Crystal & Space group & Case & Theory & Density of states within about 0.4 eV of the Fermi level [states/eV per atom] \\
\hline
Sc$_4$GeAsTe$_2$ & P2/m, no. 10 & Al atom occupying an As lattice site, 1-in-4 replacement & LDA & 0.355 \\